Relaxed structures from a DFT study of Mg on Si's site next to vanadium (V, which isn't a vacancy) on Si's site in SiC (P63mc)

They can include metastable forms and reference structures, such as a clean host or a free molecule. Learned potentials proposed many of the starting structures, and made any amorphous part.

A periodic cell (C200MgSi198V, charge -2, net moment 1 μB), relaxed in HSE06:
400
Lattice="15.3638 0 0 -7.6819 13.3055 0 0 0 20.1123" pbc="T T T"
Si -0.001 0.001 -0.001
Si 3.072 0 -0.002
Si 6.145 0.001 -0.001
Si 9.218 0.001 -0.001
Si 12.289 0.002 -0.001
Si -1.538 2.662 0.001
Si 1.536 2.661 -0.001
Si 4.609 2.661 -0.001
Si 7.682 2.662 0.001
Si 10.754 2.662 0
Si -3.074 5.322 -0.001
Si -0.001 5.322 -0.002
Si 6.146 5.322 -0.001
Si 9.218 5.322 0
Si -4.61 7.983 0
Si 7.682 7.983 -0.002
Si -6.146 10.645 -0.002
Si -3.074 10.645 -0.002
C -0.001 0 1.883
C 3.072 0 1.882
C 6.146 0 1.883
C 9.219 0.001 1.883
C 12.289 0.001 1.883
C -1.538 2.662 1.884
C 1.536 2.662 1.882
C 4.609 2.661 1.883
C 7.682 2.662 1.885
C 10.754 2.661 1.885
C -3.073 5.322 1.884
C -0.001 5.323 1.882
C 3.073 5.323 1.881
C 6.146 5.322 1.883
C 9.218 5.322 1.885
C -4.609 7.982 1.884
C -1.536 7.982 1.881
C 1.537 7.983 1.882
C 4.608 7.983 1.881
C 7.681 7.982 1.882
C -6.147 10.644 1.882
C -3.073 10.644 1.883
C 0.001 10.644 1.88
C 3.072 10.645 1.882
C 6.143 10.644 1.88
Si -0.001 1.775 2.513
Si 3.072 1.773 2.515
Si 6.145 1.774 2.516
Si 9.218 1.774 2.517
Si 12.291 1.774 2.517
Si -1.536 4.435 2.516
Si 1.537 4.436 2.512
Si 4.609 4.436 2.513
Si 7.681 4.435 2.517
Si 10.754 4.435 2.517
Si -3.072 7.096 2.514
Si 0 7.096 2.513
Si 3.073 7.096 2.513
Si 6.144 7.096 2.513
Si 9.218 7.096 2.515
Si -4.61 9.757 2.513
Si -1.535 9.756 2.509
Si 1.536 9.757 2.513
Si 4.608 9.757 2.512
Si 7.68 9.757 2.511
Si -6.145 12.419 2.515
Si -3.074 12.419 2.515
Si 0 12.418 2.512
Si 3.072 12.418 2.515
Si 6.143 12.418 2.511
C -0.001 1.777 4.398
C 3.072 1.774 4.401
C 6.146 1.773 4.402
C 9.218 1.774 4.406
C 12.29 1.774 4.406
C -1.536 4.435 4.404
C 1.537 4.439 4.397
C 4.609 4.438 4.398
C 7.682 4.435 4.406
C 10.755 4.435 4.406
C -3.07 7.095 4.401
C 0.002 7.096 4.402
C 3.073 7.096 4.402
C 6.143 7.095 4.4
C 9.218 7.096 4.404
C -4.611 9.757 4.4
C -1.531 9.753 4.394
C 1.537 9.756 4.402
C 4.606 9.756 4.4
C 7.676 9.755 4.395
C -6.147 12.419 4.4
C -3.074 12.418 4.4
C 0.003 12.415 4.398
C 3.072 12.418 4.403
C 6.14 12.417 4.396
Si 3.071 0.001 5.044
Si 15.36 0 5.021
Si -1.534 2.661 5.032
Si 1.537 2.665 5.025
Si 4.607 2.663 5.027
Si 7.679 2.659 5.033
Si 10.754 2.66 5.032
Si -3.071 5.323 5.03
Si 0.002 5.322 5.028
Si 3.073 5.322 5.028
Si 6.143 5.322 5.029
Si 9.218 5.323 5.031
Si -4.606 7.984 5.026
Si -1.533 7.983 5.026
Si 1.537 7.982 5.028
Si 4.609 7.983 5.028
Si 7.678 7.983 5.024
Si -3.066 10.641 5.017
Si 0.001 10.643 5.027
Si 3.072 10.643 5.028
Si 6.141 10.644 5.024
Si 9.21 10.644 5.023
Si -1.535 13.301 5.026
Si 1.535 13.303 5.03
Si 4.609 13.304 5.03
C 3.071 0.003 6.922
C 12.287 0 6.911
C 15.35 0.002 6.885
C -1.536 2.663 6.914
C 1.536 2.672 6.893
C 4.608 2.67 6.895
C 7.68 2.66 6.916
C 10.754 2.661 6.915
C -3.07 5.322 6.912
C 0.002 5.324 6.91
C 3.074 5.324 6.91
C 6.146 5.323 6.91
C 9.219 5.323 6.915
C -4.601 7.981 6.904
C -1.531 7.98 6.908
C 1.539 7.982 6.911
C 4.609 7.983 6.911
C 7.676 7.98 6.901
C -3.057 10.633 6.883
C 0.003 10.641 6.909
C 3.07 10.643 6.91
C 6.136 10.642 6.903
C 9.201 10.639 6.899
C -1.528 13.297 6.895
C 1.537 13.304 6.911
Si 10.752 0.885 7.545
Si 0.005 3.548 7.549
Si 3.072 3.541 7.541
Si 6.139 3.547 7.549
Si 9.215 3.548 7.546
Si 12.293 3.548 7.546
Si -1.532 6.209 7.544
Si 1.538 6.207 7.543
Si 4.609 6.208 7.543
Si 7.679 6.212 7.544
Si 10.758 6.21 7.546
Si -3.066 8.871 7.544
Si 0.002 8.869 7.543
Si 3.074 8.87 7.542
Si 6.147 8.872 7.54
Si 9.22 8.859 7.537
Si -4.601 11.51 7.517
Si -1.538 11.531 7.54
Si 1.535 11.53 7.543
Si 4.605 11.531 7.545
Si 7.666 11.547 7.533
Si 1.51 0.9 7.555
Si 4.629 0.896 7.557
Si 7.678 0.881 7.55
Si 13.826 0.887 7.551
C -4.551 11.318 9.324
C 7.715 0.882 9.438
C 10.748 0.889 9.435
C 13.774 0.903 9.439
C 1.36 0.986 9.359
C 4.77 0.973 9.365
C 3.072 3.546 9.43
C -0.015 3.583 9.438
C 6.157 3.578 9.437
C 9.218 3.551 9.435
C 12.286 3.551 9.435
C -1.532 6.207 9.434
C 1.54 6.211 9.434
C 4.609 6.212 9.434
C 7.679 6.21 9.435
C 10.767 6.194 9.435
C -3.04 8.835 9.434
C 9.227 8.773 9.395
C 0.009 8.866 9.434
C 3.074 8.869 9.434
C 6.144 8.872 9.432
C -1.519 11.528 9.431
C 1.537 11.53 9.434
C 4.583 11.531 9.436
C 7.581 11.594 9.397
Si -0.024 0.044 10.038
Si 6.148 0.018 10.04
Si 4.625 2.647 10.039
Si 1.515 2.653 10.038
Si -4.597 7.974 10.048
V -6.136 10.674 10.01
Mg -4.625 13.304 10.039
Si 9.224 0.001 10.056
Si 12.275 0.004 10.056
Si -1.54 2.669 10.052
Si 7.678 2.66 10.05
Si 10.752 2.662 10.053
Si -3.067 5.319 10.054
Si -0.002 5.329 10.056
Si 3.075 5.311 10.051
Si 6.15 5.328 10.055
Si 9.219 5.325 10.052
Si -1.523 7.97 10.056
Si 1.541 7.981 10.055
Si 4.611 7.983 10.053
Si 7.687 7.984 10.054
Si -3.049 10.613 10.053
Si 0.001 10.645 10.054
Si 3.065 10.643 10.056
Si 6.13 10.653 10.051
C -0.005 0.007 11.945
C 12.286 -0.001 11.946
C -1.538 2.665 11.944
C 1.536 2.662 11.942
C 4.608 2.661 11.942
C 7.681 2.661 11.942
C 10.754 2.662 11.942
C -3.071 5.324 11.943
C 0.002 5.326 11.946
C 3.074 5.322 11.942
C 6.145 5.326 11.944
C 9.218 5.325 11.941
C -4.606 7.986 11.942
C -1.53 7.982 11.946
C 1.539 7.983 11.944
C 4.61 7.984 11.943
C 7.68 7.985 11.944
C -3.067 10.643 11.947
C 0.002 10.643 11.944
C 3.07 10.643 11.945
C 6.141 10.645 11.944
C -1.536 13.304 11.943
C 1.538 13.303 11.945
C -6.153 10.656 12.017
C 3.072 0 12.131
Si 0.005 1.773 12.567
Si 3.073 1.755 12.584
Si 6.137 1.769 12.564
Si 9.215 1.774 12.566
Si 12.293 1.775 12.566
Si -1.534 4.436 12.568
Si 1.538 4.426 12.565
Si 4.609 4.426 12.565
Si 7.68 4.435 12.565
Si 10.755 4.437 12.566
Si -3.072 7.1 12.568
Si 0.002 7.096 12.572
Si 3.075 7.093 12.567
Si 6.148 7.097 12.569
Si 9.22 7.102 12.565
Si -4.611 9.769 12.569
Si -1.539 9.76 12.571
Si 1.535 9.758 12.57
Si 4.61 9.76 12.569
Si 7.686 9.762 12.575
Si -6.132 12.437 12.599
Si -3.09 12.429 12.586
Si -0.008 12.422 12.566
Si 3.072 12.419 12.571
Si 6.152 12.424 12.566
C 0 1.777 14.469
C 3.073 1.799 14.491
C 6.144 1.773 14.466
C 9.218 1.775 14.462
C 12.29 1.775 14.463
C -1.537 4.437 14.464
C 1.535 4.439 14.464
C 4.611 4.439 14.463
C 7.682 4.436 14.462
C 10.754 4.436 14.462
C -3.072 7.097 14.464
C 0.001 7.097 14.466
C 3.073 7.097 14.463
C 6.145 7.096 14.465
C 9.218 7.099 14.463
C -4.605 9.758 14.474
C -1.533 9.754 14.467
C 1.536 9.757 14.465
C 4.606 9.757 14.465
C 7.671 9.752 14.475
C -6.168 12.418 14.505
C -3.054 12.407 14.492
C 0.003 12.418 14.465
C 3.072 12.418 14.466
C 6.141 12.419 14.466
Si 3.072 0.003 15.066
Si 9.217 0 15.081
Si 12.291 0 15.081
Si 15.359 0.001 15.094
Si -1.534 2.661 15.081
Si 1.538 2.665 15.089
Si 4.607 2.665 15.088
Si 7.678 2.66 15.08
Si 10.754 2.662 15.08
Si -3.073 5.324 15.08
Si 0.001 5.322 15.081
Si 3.073 5.321 15.079
Si 6.145 5.322 15.08
Si 9.218 5.324 15.079
Si -4.608 7.988 15.082
Si -1.536 7.984 15.082
Si 1.537 7.983 15.081
Si 4.609 7.984 15.081
Si 7.68 7.984 15.084
Si -3.068 10.645 15.092
Si -0.001 10.645 15.081
Si 3.072 10.645 15.082
Si 6.143 10.646 15.084
Si 9.212 10.647 15.085
Si -1.535 13.302 15.089
C 3.074 0.002 16.971
C 6.15 0.003 16.978
C 9.218 0.002 16.971
C 12.289 0.002 16.971
C 15.357 0.004 16.982
C -1.539 2.663 16.972
C 1.532 2.664 16.979
C 4.613 2.664 16.978
C 7.683 2.662 16.97
C 10.754 2.662 16.969
C -3.074 5.323 16.97
C -0.001 5.323 16.971
C 3.073 5.323 16.97
C 6.146 5.322 16.97
C 9.218 5.323 16.969
C -4.61 7.982 16.973
C -1.537 7.983 16.971
C 1.537 7.983 16.97
C 4.609 7.984 16.97
C 7.682 7.982 16.973
C -3.072 10.641 16.98
C 0 10.645 16.971
C 3.072 10.645 16.971
C 6.143 10.646 16.973
C 9.217 10.641 16.978
Si 1.537 0.887 17.597
Si 4.608 0.887 17.598
Si 7.682 0.889 17.6
Si 10.754 0.888 17.597
Si 13.825 0.889 17.602
Si -0.002 3.548 17.6
Si 3.073 3.547 17.598
Si 6.146 3.548 17.6
Si 9.218 3.549 17.596
Si 12.29 3.549 17.597
Si -1.537 6.209 17.597
Si 1.536 6.209 17.596
Si 4.609 6.209 17.596
Si 7.682 6.209 17.597
Si 10.754 6.21 17.597
Si -3.074 8.87 17.6
Si -0.001 8.871 17.596
Si 3.073 8.871 17.596
Si 6.146 8.871 17.597
Si 9.218 8.871 17.6
Si -4.61 11.534 17.596
Si -1.537 11.533 17.599
Si 1.536 11.533 17.597
Si 4.608 11.533 17.598
Si 7.682 11.533 17.599
C 1.536 0.888 19.491
C 4.609 0.888 19.491
C 7.683 0.889 19.492
C 10.754 0.889 19.49
C 13.824 0.889 19.494
C -0.002 3.549 19.492
C 3.073 3.549 19.491
C 6.147 3.549 19.492
C 9.218 3.549 19.49
C 12.289 3.549 19.49
C -1.537 6.209 19.489
C 1.536 6.209 19.489
C 4.61 6.209 19.489
C 7.682 6.208 19.49
C 10.754 6.208 19.49
C -3.073 8.869 19.492
C 0 8.87 19.489
C 3.072 8.871 19.489
C 6.145 8.87 19.489
C 9.218 8.869 19.492
C -4.61 11.532 19.491
C -1.536 11.532 19.492
C 1.536 11.533 19.489
C 4.608 11.533 19.49
C 7.681 11.532 19.491
Si 3.073 5.322 20.11
Si -1.537 7.982 20.11
Si 1.536 7.983 20.11
Si 4.609 7.983 20.109
Si 0 10.645 20.109
Si 3.072 10.645 20.11
Si 6.145 10.645 20.109

A periodic cell (C200MgSi198V, net moment 1 μB), relaxed in DD-r2SCAN (15.1% exact exchange):
400
Lattice="15.3472 0 0 -7.6736 13.291 0 0 0 20.0951" pbc="T T T"
Si 3.069 0.001 0
Si 6.139 0 0
Si 9.208 0.001 0
Si -1.535 2.657 0.008
Si -3.07 10.632 -0.001
Si 0 10.632 -0.001
C 3.071 0 1.884
C 6.139 -0.001 1.884
C 9.207 0 1.884
C 1.548 2.665 1.864
C 4.608 2.659 1.88
C 7.67 2.659 1.88
C 10.729 2.665 1.864
C 13.812 2.652 1.902
C 0.011 5.321 1.865
C 3.073 5.318 1.88
C 6.139 5.318 1.882
C 9.204 5.318 1.88
C 12.266 5.321 1.865
C -1.535 7.972 1.884
C 1.537 7.974 1.881
C 4.605 7.975 1.882
C 7.672 7.975 1.882
C 10.741 7.974 1.881
C -6.138 10.629 1.88
C -3.069 10.631 1.884
C -0.001 10.631 1.884
C 3.068 10.629 1.88
C 6.139 10.632 1.88
C 4.602 13.282 1.867
C 7.675 13.282 1.867
Si 0.032 1.762 2.516
Si 3.074 1.775 2.513
Si 6.139 1.773 2.511
Si 9.203 1.775 2.513
Si 12.246 1.762 2.516
Si -1.535 4.448 2.47
Si 1.54 4.427 2.503
Si 4.606 4.43 2.51
Si 7.671 4.43 2.51
Si 10.737 4.427 2.503
Si -3.073 7.087 2.505
Si 0.003 7.087 2.505
Si 3.072 7.088 2.509
Si 6.139 7.089 2.51
Si 9.205 7.088 2.509
Si -4.605 9.745 2.509
Si -1.535 9.744 2.511
Si 1.535 9.745 2.509
Si 4.604 9.747 2.509
Si 7.673 9.747 2.509
Si -6.138 12.402 2.508
Si -3.07 12.404 2.511
Si 0 12.404 2.511
Si 3.068 12.402 2.508
Si 6.139 12.409 2.501
C 0.172 1.694 4.331
C 12.105 1.694 4.331
C -1.535 4.672 4.319
C 3.111 1.773 4.404
C 6.139 1.769 4.402
C 9.166 1.773 4.404
C 1.548 4.425 4.397
C 4.61 4.43 4.402
C 7.667 4.43 4.402
C 10.729 4.425 4.397
C -3.08 7.1 4.4
C 0.01 7.1 4.4
C 3.074 7.088 4.402
C 6.139 7.089 4.402
C 9.203 7.088 4.402
C -4.601 9.739 4.401
C -1.535 9.741 4.402
C 1.531 9.739 4.401
C 4.605 9.745 4.402
C 7.672 9.745 4.402
C -6.12 12.374 4.399
C -3.065 12.398 4.402
C -0.005 12.398 4.402
C 3.05 12.374 4.399
C 6.139 12.41 4.396
Si 0.024 0.008 4.98
Si 12.254 0.008 4.98
Si 1.559 2.636 5.006
Si 10.718 2.636 5.006
Mg 13.812 2.615 5.003
Si 4.619 2.657 5.023
Si 7.659 2.657 5.023
Si 0.04 5.327 5.034
Si 3.078 5.314 5.021
Si 6.139 5.318 5.022
Si 9.2 5.314 5.021
Si 12.237 5.327 5.034
Si -1.535 7.971 5.023
Si 1.545 7.975 5.025
Si 4.607 7.975 5.022
Si 7.67 7.975 5.022
Si 10.732 7.975 5.025
Si -3.069 10.628 5.022
Si -0.001 10.628 5.022
Si 3.065 10.621 5.021
Si 6.139 10.639 5.016
Si 9.212 10.621 5.021
Si -4.597 13.29 5.016
Si -1.535 13.289 5.02
Si 1.527 13.29 5.016
C 1.548 2.66 6.908
C 4.61 2.659 6.91
C 7.667 2.659 6.91
C 10.73 2.66 6.908
C 0.005 5.308 6.915
C 3.073 5.317 6.909
C 6.139 5.317 6.909
C 9.204 5.317 6.909
C 12.272 5.308 6.915
C -1.535 7.966 6.908
C 1.535 7.971 6.909
C 4.605 7.975 6.908
C 7.672 7.975 6.908
C 10.742 7.971 6.909
C -6.135 10.625 6.909
C -3.069 10.628 6.907
C -0.001 10.628 6.907
C 3.065 10.625 6.909
C 6.139 10.633 6.907
C -7.626 13.277 6.894
C -4.594 13.289 6.906
C -1.535 13.287 6.906
C 1.524 13.289 6.906
C 4.556 13.277 6.894
C -1.535 2.657 7.134
Si 1.56 0.899 7.541
Si 4.61 0.887 7.536
Si 7.667 0.887 7.536
Si 10.717 0.899 7.541
V 13.812 0.883 7.538
Si 3.079 3.545 7.537
Si 6.139 3.546 7.54
Si 9.198 3.545 7.537
Si -1.535 6.195 7.54
Si 1.542 6.201 7.543
Si 4.606 6.203 7.537
Si 7.671 6.203 7.537
Si 10.736 6.201 7.543
Si -3.069 8.857 7.536
Si -0.001 8.857 7.536
Si 3.07 8.855 7.54
Si 6.139 8.858 7.536
Si 9.208 8.855 7.54
Si -4.601 11.517 7.536
Si -1.535 11.516 7.535
Si 1.531 11.517 7.536
Si 4.601 11.504 7.541
Si 7.676 11.504 7.541
Si 0.033 3.543 7.577
Si 12.244 3.543 7.577
C 1.542 0.888 9.432
C 4.606 0.887 9.427
C 7.671 0.887 9.427
C 10.735 0.888 9.432
C 3.074 3.545 9.43
C 6.139 3.546 9.43
C 9.203 3.545 9.43
C -1.535 6.199 9.432
C 1.538 6.205 9.431
C 4.605 6.204 9.428
C 7.672 6.204 9.428
C 10.739 6.205 9.431
C -3.07 8.859 9.427
C 0 8.859 9.427
C 3.069 8.859 9.429
C 6.139 8.861 9.427
C 9.208 8.859 9.429
C -4.603 11.518 9.427
C -1.535 11.518 9.426
C 1.533 11.518 9.427
C 4.6 11.514 9.428
C 7.677 11.514 9.428
C 13.812 0.885 9.471
C 0.02 3.557 9.46
C 12.257 3.557 9.46
Si 6.139 -0.001 10.049
Si -1.535 2.68 10.048
Si 6.139 5.317 10.05
Si -1.535 7.974 10.05
Si 4.604 7.974 10.049
Si 7.673 7.974 10.049
Si -6.134 10.629 10.05
Si -3.068 10.631 10.048
Si -0.002 10.631 10.048
Si 3.064 10.629 10.05
Si 3.076 -0.001 10.051
Si 9.201 -0.001 10.051
Si 1.546 2.661 10.064
Si 4.607 2.659 10.05
Si 7.67 2.659 10.05
Si 10.731 2.661 10.064
Si -3.076 5.325 10.063
Si 0.006 5.325 10.063
Si 3.072 5.317 10.051
Si 9.205 5.317 10.051
Si -4.605 7.975 10.05
Si 1.535 7.975 10.05
Si 6.139 10.63 10.051
Si -7.654 13.28 10.053
Si 4.584 13.28 10.053
C 0.002 0 11.933
C 3.071 -0.001 11.934
C 6.139 -0.001 11.932
C 9.206 -0.001 11.934
C 12.275 0 11.933
C -1.535 2.665 11.935
C 1.539 2.658 11.941
C 4.605 2.658 11.934
C 7.672 2.658 11.934
C 10.738 2.658 11.941
C -3.071 5.322 11.942
C 0.001 5.322 11.942
C 3.07 5.317 11.934
C 6.139 5.317 11.933
C 9.207 5.317 11.934
C -4.604 7.976 11.934
C -1.535 7.976 11.934
C 1.534 7.976 11.934
C 4.604 7.975 11.932
C 7.673 7.975 11.932
C -6.138 10.633 11.932
C -3.069 10.633 11.932
C -0.001 10.633 11.932
C 3.068 10.633 11.932
C 6.139 10.633 11.932
Si 0 1.775 12.562
Si 3.072 1.771 12.566
Si 6.139 1.771 12.562
Si 9.205 1.771 12.566
Si 12.277 1.776 12.562
Si -1.535 4.436 12.567
Si 1.536 4.432 12.566
Si 4.605 4.43 12.562
Si 7.672 4.43 12.562
Si 10.741 4.432 12.566
Si -3.07 7.092 12.566
Si 0 7.092 12.566
Si 3.069 7.09 12.562
Si 6.139 7.089 12.561
Si 9.208 7.09 12.562
Si -4.604 9.747 12.562
Si -1.535 9.747 12.561
Si 1.534 9.747 12.562
Si 4.603 9.747 12.561
Si 7.674 9.747 12.561
Si -6.136 12.404 12.563
Si -3.068 12.404 12.562
Si -0.002 12.404 12.562
Si 3.066 12.404 12.563
Si 6.139 12.405 12.561
C 6.139 7.089 14.45
C 4.604 9.748 14.449
C 7.674 9.748 14.449
C 6.139 12.406 14.449
C 0 1.773 14.45
C 3.071 1.771 14.453
C 6.139 1.771 14.45
C 9.207 1.772 14.453
C 12.277 1.773 14.45
C -1.535 4.432 14.454
C 1.535 4.431 14.453
C 4.604 4.43 14.45
C 7.673 4.43 14.45
C 10.742 4.431 14.453
C -3.07 7.091 14.454
C 0 7.091 14.454
C 3.069 7.09 14.45
C 9.208 7.09 14.45
C -4.604 9.748 14.45
C -1.535 9.748 14.451
C 1.534 9.748 14.45
C -6.139 12.406 14.451
C -3.069 12.405 14.451
C -0.001 12.405 14.451
C 3.069 12.406 14.451
Si 0 0.001 15.072
Si 3.07 0 15.073
Si 6.139 0 15.073
Si 9.207 0 15.073
Si 12.277 0.001 15.072
Si -1.535 2.659 15.072
Si 1.535 2.658 15.072
Si 4.605 2.658 15.072
Si 7.672 2.658 15.072
Si 10.742 2.658 15.072
Si -3.07 5.318 15.073
Si 0 5.318 15.073
Si 3.07 5.317 15.071
Si 6.139 5.317 15.071
Si 9.207 5.317 15.071
Si -4.605 7.976 15.072
Si -1.535 7.977 15.074
Si 1.535 7.976 15.072
Si 4.604 7.975 15.071
Si 7.673 7.975 15.071
Si -6.139 10.633 15.071
Si -3.069 10.633 15.073
Si -0.001 10.633 15.073
Si 3.069 10.633 15.071
Si 6.139 10.633 15.07
C 0 0 16.954
C 3.07 0 16.955
C 6.139 0 16.955
C 9.207 0 16.955
C 12.278 0 16.954
C -1.535 2.658 16.953
C 1.535 2.659 16.954
C 4.605 2.658 16.954
C 7.672 2.658 16.954
C 10.742 2.659 16.954
C -3.07 5.317 16.955
C 0 5.317 16.955
C 3.071 5.318 16.952
C 6.139 5.317 16.954
C 9.207 5.318 16.952
C -4.605 7.976 16.954
C -1.535 7.976 16.956
C 1.535 7.976 16.954
C 4.604 7.975 16.953
C 7.673 7.975 16.953
C -6.139 10.633 16.953
C -3.07 10.633 16.956
C 0 10.633 16.956
C 3.069 10.633 16.953
C 6.139 10.633 16.951
Si 1.535 0.886 17.583
Si 4.604 0.886 17.584
Si 7.673 0.886 17.584
Si 10.742 0.886 17.583
Si 13.812 0.887 17.584
Si -0.001 3.543 17.583
Si 3.071 3.545 17.58
Si 6.139 3.545 17.583
Si 9.206 3.545 17.58
Si 12.278 3.543 17.583
Si -1.535 6.203 17.582
Si 1.537 6.203 17.58
Si 4.605 6.203 17.582
Si 7.673 6.203 17.582
Si 10.741 6.203 17.58
Si -3.07 8.861 17.584
Si 0 8.861 17.584
Si 3.07 8.861 17.582
Si 6.139 8.861 17.582
Si 9.207 8.861 17.582
Si -4.604 11.519 17.584
Si -1.535 11.519 17.585
Si 1.534 11.519 17.584
Si 4.604 11.518 17.581
Si 7.673 11.518 17.581
C 1.536 0.886 19.469
C 4.604 0.886 19.473
C 7.673 0.886 19.473
C 10.741 0.886 19.469
C 13.812 0.886 19.472
C 0 3.543 19.471
C 3.073 3.547 19.466
C 6.139 3.546 19.471
C 9.204 3.547 19.466
C 12.278 3.543 19.471
C -1.535 6.202 19.47
C 1.539 6.204 19.467
C 4.605 6.204 19.471
C 7.672 6.204 19.471
C 10.739 6.204 19.467
C -3.07 8.86 19.473
C 0 8.86 19.473
C 3.07 8.86 19.471
C 6.139 8.861 19.471
C 9.207 8.86 19.471
C -4.604 11.519 19.473
C -1.535 11.518 19.474
C 1.534 11.519 19.473
C 4.604 11.516 19.467
C 7.673 11.516 19.467
Si 1.54 2.661 20.087
Si 4.605 2.66 20.092
Si 7.672 2.66 20.092
Si 10.737 2.661 20.087
Si 0.005 5.317 20.082
Si 3.072 5.317 20.091
Si 6.139 5.317 20.093
Si 9.205 5.317 20.091
Si 12.272 5.317 20.082
Si -1.535 7.973 20.093
Si 1.536 7.974 20.091
Si 4.605 7.975 20.093
Si 7.673 7.975 20.093
Si 10.741 7.974 20.091
Si -6.14 10.632 20.092
Si 3.07 10.632 20.092
Si 6.139 10.633 20.091
Si -7.673 13.288 20.089
Si 4.603 13.288 20.089
